Calculated properties

crystal, method, mean atomic volume [Å^3/atom]
wurtzite beryllium sulphide, r²SCAN, 14.6